DFT (r2SCAN) predicts that NaNiMnTe3 (P21/m) has a formation enthalpy of -0.49 eV atom⁻¹. DFT (r2SCAN) predicts that Sr$_{2}$ZrOsO$_{6}$ (C2/m) has a formation enthalpy of -2.78 eV atom⁻¹. DFT (r2SCAN) gives SrNi2Ga5 (Immm) a formation enthalpy of -0.46 eV atom⁻¹. DFT (r2SCAN) predicts that NaAuS (Ccce) has a formation enthalpy of -0.79 eV atom⁻¹. r2SCAN+rVV10 predicts that NaZr$_{3}$Te$_{6}$ (P-3m1) has a formation enthalpy of -1.08 eV atom⁻¹. DFT (r2SCAN) predicts that Ca$_{2}$NiIr$_{3}$As$_{4}$ (P-4m2) has a formation enthalpy of -0.64 eV atom⁻¹. r2SCAN+U predicts that CsK$_{4}$Pu$_{3}$O$_{12}$ (C2/m) has a formation enthalpy of -2.37 eV atom⁻¹. r2SCAN+rVV10 predicts that La$_{6}$P$_{3}$Se$_{2}$S (C2/m) has a formation enthalpy of -2.15 eV atom⁻¹.